Calculated properties

MgZnO<sub>2</sub>(11-20) surface [P3m1], 6.5 Å thick | PBE (remark: doubtful: it includes the strain energy of another functional's geometry) | surface energy: 1.32 J/m²
Th2S3-type dititanium trioxide(100) surface, 3.9 Å thick | PBE | surface energy: 0.94 J/m²
L10 PdAu(110) surface, 8.0 Å thick | r2SCAN (remark: doubtful: it includes the strain energy of another functional's geometry) | surface energy: 1.41 J/m²
Ni<sub>2</sub>GaAs(100) surface [Pmn2<sub>1</sub>], 5.1 Å thick | PBE (remark: doubtful: it includes the strain energy of another functional's geometry) | surface energy: 1.26 J/m²
alpha-Sr<sub>2</sub>VO<sub>4</sub>(001) surface, 6.3 Å thick | PBE (remark: doubtful: it includes the strain energy of another functional's geometry) | surface energy: 0.58 J/m²
V<sub>2</sub>Al<sub>5</sub>(100) surface [P4/mbm], 4.5 Å thick | revPBE (remark: doubtful: it includes the strain energy of another functional's geometry) | surface energy: 1.95 J/m²
PbCdSSe(11-20) surface [R3m], 4.1 Å thick | PBEsol | surface energy: 0.25 J/m²
Hf<sub>2</sub>TaC<sub>3</sub>(100) surface [C2/m], 13.6 Å thick | PBEsol | surface energy: 1.86 J/m²
platinum digermanide(100) surface [Pnnm], 11.5 Å thick | PBEsol | surface energy: 1.70 J/m²
Zr2CN [P4/nmm], (100) surface, 9.8 Å film | SevenNet-0 (machine-learned potential) | surface energy: 2.49 J/m²
Pb3Cd2S3Te2 [R3m], (11-20) surface, 6.3 Å film | PET-OMAD-S (machine-learned potential) | surface energy: 0.44 J/m²
CsRb<sub>4</sub>Ca<sub>2</sub>As<sub>3</sub>(100) surface [I4/mmm], 5.5 Å thick | PET-OMat-S (machine-learned potential) | surface energy: 0.17 J/m²
CdBe<sub>4</sub>S<sub>3</sub>Se<sub>2</sub>(11-20) surface [R3m], 3.6 Å thick | r2SCAN | surface energy: 0.30 J/m²
LaNi<sub>2</sub>Ge<sub>2</sub>(100) surface [I4/mmm], 6.2 Å thick | PW91 (remark: doubtful: it includes the strain energy of another functional's geometry) | surface energy: 1.40 J/m²
In<sub>3</sub>Ga<sub>2</sub>P<sub>4</sub>As(11-20) surface [R3m], 6.2 Å thick | PBE | surface energy: 0.61 J/m²
GeSc<sub>2</sub>Se<sub>2</sub>Te<sub>2</sub>(100) surface [Imm2], 14.0 Å thick | PBEsol | surface energy: 0.30 J/m²
ScInO<sub>3</sub>(10-11) surface [R-3], 13.2 Å thick | r2SCAN | surface energy: 1.80 J/m²
bcc elemental iron(111) surface [Im-3m], 12.2 Å thick | PW91 (remark: doubtful: it includes the strain energy of another functional's geometry) | surface energy: 2.92 J/m²; vs measured: Fe (bcc, Im-3m): mean surface energy = 2.1 J/m²
Ta<sub>2</sub>NbN<sub>3</sub>(10-10) surface [P-62m], 13.3 Å thick | PBE | surface energy: 3.11 J/m²
HfPdSi(010) surface [Pnma], 7.8 Å thick | PBEsol (remark: doubtful: it includes the strain energy of another functional's geometry) | surface energy: 2.62 J/m²
rock-salt ZrN [Fm-3m], (110) surface, 6.4 Å film | SevenNet-0 (machine-learned potential) | surface energy: 2.00 J/m²
Ni<sub>2</sub>AsSb(11-20) surface [P-6m2], 9.4 Å thick | r2SCAN | surface energy: 1.00 J/m²
Hg<sub>2</sub>SSe(010) surface [Cm], 6.4 Å thick | PET-OMAD-S (machine-learned potential) | surface energy: 0.18 J/m²
InGaMgO<sub>4</sub>(11-20) surface [R3m], 6.7 Å thick | PBEsol | surface energy: 1.21 J/m²